Calculated properties

At the MACE-MPA-0 (machine-learned potential) level, Ta2NbCN2 (space group Pm) shows a volume of 11.7 Å³ per atom.